Computed values

We ran r²SCAN+rVV10 on AlAg₂BSe₄ in No. 82 and found that its volume is 21.6 Å³/atom. We ran evGW0 on CdSc₄HfAs₆O₂₄ in No. 44 and found that its calculated band gap is 6.50 eV. When Ti₃Hf₃C₅O in No. 8 is calculated with r2SCAN meta-GGA, the formation energy is -1.35 eV/atom. When Al₂AgPSeS in No. 5 is calculated with HSE06 hybrid DFT, the calculated band gap is 2.73 eV.